Computed values

According to r2SCAN+rVV10, Na incorporated on the Ta sublattice in cubic TaCo2Al in Fm-3m, no. 225 (1 out of 8) has a substitution energy of 3.54 eV. At the DFT (r2SCAN) level, the (10-11) surface of Ni6Ga8Al in R-3 (11.1 Å film) shows a mean distance to the nearest neighbour of 2.378 Å, a distance between the film's outermost nuclei of 10.17 Å and a shortest distance between two atoms of 2.315 Å.